Computed values

Q: What does r2SCAN+rVV10 give for the reaction O-H* + O-Mn(C5H5)* → (O)2Mn* + CpH (later ligand exchange; following O-H* + MnCp2 → O-Mn(C5H5)* + CpH; the grafted Mn is bonded to one O and one OH of the surface) on amorphous SiO2 with 4.1 OH per nm² (1.45 nm² cell) (remark: one patch of a glass that a learned potential made)?
A: The TS distance between the H and C atoms that become bonded is 1.37 Å, the TS bond length of the O–H bond that is cleaved is 1.29 Å, the length of the shortest of 5 scissile Mn–C bonds in the TS geometry is 2.34 Å, the TS bond length r(Mn–C), longest of 5 bonds broken in the reaction is 2.92 Å and the lower limit of the transition-state imaginary frequency is 1130 cm⁻¹.

Q: What does r2SCAN+rVV10 give for the reaction N-InMe(NH2)* + NH3 → N-In(NH2)2* + CH4 (co-reactant's ligand exchange; following N-H* + InMe3 → N-InMe2* + CH4 and then N-InMe2* + NH3 → N-InMe(NH2)* + CH4; the grafted In is bonded to one N and two NH2 of the surface) on β-Si3N4(0001) with 6.0 NH2 and 6.0 NH per nm² (1.50 nm² cell)?
A: The saddle-point distance R(H···C) of the bond formed in the reaction is 1.62 Å, the saddle-point distance R(In···N) of the bond formed in the reaction is 2.31 Å, the TS bond length of the scissile N-H bond is 1.15 Å, the TS bond length of the scissile In-C bond is 2.96 Å and the lower limit of the transition-state imaginary vibrational frequency is 510 cm⁻¹.